MEAM (force field) predicts that A15 V3Pt (Pm-3n) (biaxially strained by +2.4% in the (001) plane) (remark: without LO-TO splitting) has a highest zone-center phonon frequency of 261 cm-1.
DFT-HSE06 gives tetragonal AuCu2SbS4 (I-42m) (under uniaxial strain of +2% in the [001] direction) (remark: doubtful) a theoretical band gap of 0.54 eV.
TM gives TiNbCoSi2 (I-4m2) (at 5 GPa) a density of states within about 0.2 eV of the Fermi level of 0.720 states/eV per atom, a spin polarisation near the Fermi level of 5.99 % and a largest spin moment on one atom of 1.211 μB.
LDA+SOC predicts that Ga2TeS (R3m) (remark: doubtful: it includes the strain energy of another functional's geometry) has a formation energy of -0.43 eV/atom.
DFT-PBEsol predicts that FeIr2Cd3 (P4/mmm) (remark: not the ground state) has a net magnetic moment of 0.49 μB/atom.
rVV10 predicts that monoclinic Sn3GeSe4 (Pm) (remark: without LO-TO splitting) has a highest zone-center phonon frequency of 191 cm-1.
DFT-r2SCAN predicts that Pd2InF8 (C2/m) (-0.5% uniaxial strain along [010]) has a density of states within about 0.4 eV of the Fermi level of 0.226 states/eV per atom, an energy relative to the unstrained cell of 0.180 meV/atom and a uniaxial stress, positive in tension of -0.655 GPa.
DFT-PBEsol predicts that cubic Li4Al4Si3Ge (P-43m) has a transverse speed of sound in a polycrystal of 4.747 km/s and an elastic Debye temperature of 602.7 K.
DFT-HSE06 gives cubic cobalt platinum nitride (Co3PtN) (Pm-3m) (biaxially strained by +1% in the (001) plane) a volume of 11.3 Å³/atom.
DFT-HSE06 predicts that tetragonal Na2Li2SSe (P4mm) has a theoretical band gap of 3.74 eV.
r²SCAN+D3(BJ)-ATM predicts that rhombohedral Ag2SiTeO6 (R3) has a volume of 12.2 Å³/atom.
DFT-PBEsol gives BaScGaTe4 (P-42m) a bulk modulus of 24 GPa.